DFT results

Crystal & Symmetry & Functional & Result \\
\hline
BaRu(AsO4)2 & P-3 & r2SCAN & mean Bader atomic volume of barium 24.9 Å3; mean Bader atomic volume of ruthenium 10.5 Å3; mean Bader atomic volume of arsenic 7.9 Å3; mean Bader atomic volume of oxygen 14.8 Å3 \\
Rb3U3SnSe8 & R-3m & r²SCAN+rVV10 & mean Bader atomic volume of rubidium 29.5 Å3; mean Bader atomic volume of uranium 21.7 Å3; mean Bader atomic volume of tin 24.0 Å3; mean Bader atomic volume of selenium 38.2 Å3 \\